First-principles data

| Formula | System | Theory | Remark | Shortest edge of the pseudocubic cell [Å] | Middle edge of the pseudocubic cell [Å] | Longest edge of the pseudocubic cell [Å] |
|---|---|---|---|---|---|---|
| monoclinic (P21/c) ZrO2 with Y on 12.5% of the cation sites and compensating vacancies on 3.12% of the O sites | clamped to the polar phase's (111) plane at +2% biaxial strain, in its own lowest orientation, one quasi-random Zr28Y4O62 cell | DFT-PBEsol | not checked against measurements | 5.026 | 5.157 | 5.347 |
| Sm-doped antipolar orthorhombic Pbca ZrO2 with 12.5% Sm on the cation sites and 3.12% charge-compensating O vacancies on the O sites | zero pressure, one Zr28Sm4O62 SQS | DFT-r2SCAN | not checked against measurements | 5.124 | 5.175 | 5.269 |